We ran harmonic transition-state theory on rev-vdW-DF2 on SiCl3I(a) → SiCl3(a) + I(a) on CoSi(100)-Co/Si (remark: this method missed its lab check on barriers) and found that its log₁₀ of the forward rate constant k_f (s⁻¹) at 200 °C is 11.2, its log₁₀ of the forward rate constant k_f (s⁻¹) at 300 °C is 11.5, its log₁₀ of the forward rate constant k_f (s⁻¹) at 400 °C is 11.6, its 300 °C reverse rate constant per site at unit coverages, log10(k/s⁻¹) is -0.9 and its log10 of the reaction probability per gas-surface collision at 300 °C is 0.0. We ran harmonic transition-state theory on rev-vdW-DF2 on the elementary step CHCHCH* → C2H2* + CH* on the Ni/Si termination of NiSi(111) in the presence of 13.0 preadsorbed Si atoms/nm² (1.16 nm² of surface per periodic cell) (remark: this method missed its lab check on clean surfaces' barriers) and found that its log₁₀ of the forward rate constant k_f (s⁻¹) at 200 °C is -4.2, its log₁₀ of the forward rate constant k_f (s⁻¹) at 300 °C is -1.2, its log₁₀ of the forward rate constant k_f (s⁻¹) at 400 °C is 1.0 and its 300 °C reverse rate constant per site at unit coverages, log10(k/s⁻¹) is 0.5.